{"compound": "Mo(PF₃)₆ adsorbed on Si-terminated tetragonal MoSi₂(112) precovered with 3.6 CH₃ per nm²", "system": "slab cell with a surface area of 1.65 nm²", "method": "r2SCAN+rVV10//rev-vdW-DF2", "remark": "the same calculation in rev-vdW-DF2 missed its lab check on clean surfaces", "surface binding energy of the adsorbate, Eb (negative if bound) [eV]": -0.67, "adsorption energy relative to that on the clean surface (positive = destabilized) [eV]": -0.03}
{"compound": "amorphous Al₂O₃ with 7.2 OH groups/nm²", "system": "N atom (in C11H24N3Zr; bonded to H, 2 C and Zr; donating an H bond to O) of reacted ZrCp(NMe2)3 (turned into C11H24N3Zr (with H from the slab, on O)), coverage 0.45 × 10¹⁴ cm⁻²", "method": "PBEsol ΔSCF on r2SCAN+rVV10 geometries", "remark": "not checked against measurements; one small patch, and a learned potential made the glass; the surface is metastable, as it has a lower form; other products may be lower", "shift in N 1s binding energy from N bonded to 2 C and Zr in gas-phase ZrCp(NMe2)3 (mean over 3 atoms) [eV]": 1.81}